Simulation summary

Calculations on Ga2PtRhCa [No. 129] with r²SCAN yield a states at Fermi level with spin-orbit coupling of 0.36 per eV per atom.